Calculated properties

argutite (germanium dioxide), point defect Fe_Ge, charge +1, spin 3/2, about D2h symmetry, nucleus: Ge with 6 O at 1.86 to 1.90 Å, 2.89 Å from the atom with the most spin, mean of 2 alike / DD-PBE0 on HSE06 geometries / quadrupole coupling eQVzz/h of ⁷³Ge 14.2 MHz / net spin on the atom (in its Voronoi cell) 0.007 electrons
bixbyite yttrium oxide, nearest-neighbor Si_Y–Ge_Y pair, charge +1, spin 1/2, on the Y site with 6 O at a mean 2.28 Å and the Y site with 6 O at a mean 2.28 Å, about C1 symmetry, nucleus: Ge with 3 O at 1.82 to 1.89 Å, part of the defect and with the most spin / DD-PBE0 on HSE06 geometries (remark: this charge is never the stable one; the sign means little, as η is near 1) / quadrupole coupling eQVzz/h of ⁷³Ge 21.5 MHz
low quartz (silica), nearest-neighbor Ge_Si–Ga_Si pair, charge 0, spin 1/2, about C1 symmetry, nucleus: Ge with 4 O at 1.71 to 1.81 Å, part of the defect, 1.81 Å from the atom with the most spin / DD-PBE0 on HSE06 geometries (remark: HSE06, which gave the structure, may spread the hole too far) / quadrupole coupling eQVzz/h of ⁷³Ge -40.5 MHz / net spin on the atom (in its Voronoi cell) -0.008 electrons
m-zirconia, nearest-neighbor Hf_Zr–Ge_Zr pair, charge -1, spin 1/2, about C1 symmetry, nucleus: Ge with 3 O at 1.84 to 1.87 Å, part of the defect and with the most spin / PBEsol on HSE06 geometries (remark: this charge is never the stable one) / quadrupole coupling eQVzz/h of ⁷³Ge 24.4 MHz / net spin on the atom (in its Voronoi cell) 0.427 electrons